{"formula": "SbAs₅S₃Se₆", "sg": "Cm", "case": "uniaxial strain ∥ [100]: +1.5%", "xc": "r2SCAN+D3(BJ)", "longest S bond length in the first coordination shell [Å]": 3.071, "strain averaged over the two transverse directions [%]": 0.051}
{"formula": "Li₄SiGeS₆", "sg": "Cm", "case": "+3% isotropic strain within the (001) plane", "xc": "HSE06", "longest S bond length in the first coordination shell [Å]": 2.637, "strain along the (001) plane normal [%]": -1.689}